[r2SCAN] Sc2Ni3Sn2 (space group R3m, no. 160), neutral scandium monovacancy (13-fold site), 28 atoms per supercell: mean outward shift of the defect site's first shell of neighbours = -0.037 Å, largest shift of a host atom = 0.105 Å
[r2SCAN] Hf2RhAl3 (space group R-3m), neutral Al vacancy, 24-atom cell: mean outward shift of the defect site's first shell of neighbours = -0.075 Å, largest shift of a host atom = 0.114 Å
[PBEsol] CsGeBrI2 (space group P1, no. 1), neutral antisite iodine on the germanium sublattice, 30 atoms per supercell: mean outward shift of the defect site's first shell of neighbours = 0.421 Å, largest shift of a host atom = 0.449 Å
[r2SCAN] Sc3ZrO (space group Pm-3m), neutral Sc-on-Zr antisite, 35-atom cell: mean outward shift of the defect site's first shell of neighbours = 0.043 Å, largest shift of a host atom = 0.048 Å
[r2SCAN] ScZr4Zn5 (space group P4/mmm), neutral Zn vacancy (site 3 of 3), 40-atom cell: mean outward shift of the defect site's first shell of neighbours = -0.079 Å, largest shift of a host atom = 0.098 Å
[PBEsol] Sc2FeSiSn (space group C2/m, no. 12), neutral antisite iron on the silicon sublattice, 30 atoms per supercell: mean outward shift of the defect site's first shell of neighbours = -0.051 Å, largest shift of a host atom = 0.136 Å
[r2SCAN] Rh6In3B2Sn2 (space group P-62m, no. 189), neutral antisite indium on the tin sublattice, 26 atoms per supercell: mean outward shift of the defect site's first shell of neighbours = 0.028 Å, largest shift of a host atom = 0.033 Å
[r2SCAN] Ti2NbMn3 (space group P4/mmm, no. 123), neutral niobium monovacancy, 24 atoms per supercell (remark: doubtful): mean outward shift of the defect site's first shell of neighbours = -0.025 Å, largest shift of a host atom = 0.175 Å
[r2SCAN] In2GaP2As (space group Cm, no. 8), neutral phosphorus monovacancy (site 1 of 4), 36 atoms per supercell: mean outward shift of the defect site's first shell of neighbours = -0.159 Å, largest shift of a host atom = 0.551 Å
[r2SCAN] Ti4Si2CN (space group P-3m1, no. 164), neutral antisite nitrogen on the carbon sublattice, 32 atoms per supercell: mean outward shift of the defect site's first shell of neighbours = -0.009 Å, largest shift of a host atom = 0.012 Å
[r2SCAN] Ir7In (space group Fm-3m, no. 225), neutral indium monovacancy, 32 atoms per supercell: mean outward shift of the defect site's first shell of neighbours = -0.088 Å, largest shift of a host atom = 0.088 Å
[r2SCAN] RuRhPtAl3 (space group Amm2, no. 38), neutral aluminum monovacancy (next to 6 Al, 2 Pt, 4 Rh and 2 Ru), 24 atoms per supercell: mean outward shift of the defect site's first shell of neighbours = -0.009 Å, largest shift of a host atom = 0.054 Å
[r2SCAN] HfZr3VN5 (space group I4mm), neutral Zr vacancy (site 2 of 3), 50-atom cell (remark: not the ground state): mean outward shift of the defect site's first shell of neighbours = 0.110 Å, largest shift of a host atom = 0.142 Å
[r2SCAN] NaCd2InS4 (space group I-42m, no. 121), neutral antisite sodium on the indium sublattice, 32 atoms per supercell: mean outward shift of the defect site's first shell of neighbours = 0.213 Å, largest shift of a host atom = 0.217 Å
[r2SCAN] RhPt (space group P4/nmm, no. 129), neutral rhodium monovacancy, 32 atoms per supercell: mean outward shift of the defect site's first shell of neighbours = -0.046 Å, largest shift of a host atom = 0.066 Å
[r2SCAN] Ca2Mg3Zn (space group P63/mmc, no. 194), neutral antisite magnesium on the zinc sublattice, 36 atoms per supercell: mean outward shift of the defect site's first shell of neighbours = 0.094 Å, largest shift of a host atom = 0.098 Å
[HSE06] Zn8S5Se3 (space group Pmm2, no. 25), neutral selenium monovacancy (site 2 of 2), 32 atoms per supercell: mean outward shift of the defect site's first shell of neighbours = -0.259 Å, largest shift of a host atom = 0.610 Å
[r2SCAN] La4Zr3O12 (space group R-3, no. 148), neutral oxygen monovacancy (3-fold site), 38 atoms per supercell: mean outward shift of the defect site's first shell of neighbours = 0.017 Å, largest shift of a host atom = 0.163 Å
[r2SCAN] La2Pd3NiGa2 (space group P3m1), neutral Ga-on-Pd antisite (site 1 of 3), 32-atom cell: mean outward shift of the defect site's first shell of neighbours = 0.009 Å, largest shift of a host atom = 0.079 Å
[r2SCAN] Al3P2As (space group P-4m2, no. 115), neutral aluminum monovacancy (site 4 of 4), 48 atoms per supercell: mean outward shift of the defect site's first shell of neighbours = 0.133 Å, largest shift of a host atom = 0.178 Å
[r2SCAN] ZrPd14In (space group P4/mmm, no. 123), neutral antisite indium on the palladium sublattice (site 3 of 5), 32 atoms per supercell: mean outward shift of the defect site's first shell of neighbours = 0.016 Å, largest shift of a host atom = 0.022 Å
[r2SCAN] HfNbCN (space group P3m1), neutral C vacancy (next to 6 Nb), 32-atom cell: mean outward shift of the defect site's first shell of neighbours = 0.034 Å, largest shift of a host atom = 0.107 Å
[r2SCAN] BaHf4S8 (space group R-3m, no. 166), neutral hafnium monovacancy (site 2 of 2), 26 atoms per supercell: mean outward shift of the defect site's first shell of neighbours = 0.040 Å, largest shift of a host atom = 0.324 Å
[r2SCAN] TiMnRh2 (space group P4/mmm, no. 123), neutral antisite manganese on the rhodium sublattice, 32 atoms per supercell: mean outward shift of the defect site's first shell of neighbours = 0.002 Å, largest shift of a host atom = 0.079 Å
[r2SCAN] tantalum dioxide fluoride (space group Imma, no. 74), neutral tantalum monovacancy, 32 atoms per supercell: mean outward shift of the defect site's first shell of neighbours = -0.089 Å, largest shift of a host atom = 0.849 Å
[r2SCAN] Hf5Ta2C7 (space group P-1, no. 2), neutral carbon monovacancy (next to 5 Hf and 1 Ta), 28 atoms per supercell: mean outward shift of the defect site's first shell of neighbours = 0.087 Å, largest shift of a host atom = 0.160 Å
[PBEsol] Cs2IrOCl5 (space group Cmcm), neutral Ir vacancy, 36-atom cell: mean outward shift of the defect site's first shell of neighbours = -1.404 Å, largest shift of a host atom = 1.606 Å
[PBEsol] LaSF (space group P63/mmc), neutral S vacancy, 24-atom cell: mean outward shift of the defect site's first shell of neighbours = -0.016 Å, largest shift of a host atom = 0.071 Å
[r2SCAN] Ta4CN (space group C2/m), neutral Ta vacancy (next to 1 C and 2 N), 36-atom cell: mean outward shift of the defect site's first shell of neighbours = 0.057 Å, largest shift of a host atom = 0.073 Å
[r2SCAN] Pd3CuO6 (space group R3), neutral Cu-on-Pd antisite (site 1 of 3), 40-atom cell: mean outward shift of the defect site's first shell of neighbours = -0.011 Å, largest shift of a host atom = 0.145 Å
[r2SCAN] ZnGa2S2Te2 (space group P1, no. 1), neutral antisite gallium on the zinc sublattice, 35 atoms per supercell: mean outward shift of the defect site's first shell of neighbours = 0.041 Å, largest shift of a host atom = 0.095 Å
[r2SCAN] La2AgAl7 (space group P-4m2, no. 115), neutral aluminum monovacancy (site 3 of 5), 40 atoms per supercell: mean outward shift of the defect site's first shell of neighbours = -0.254 Å, largest shift of a host atom = 0.254 Å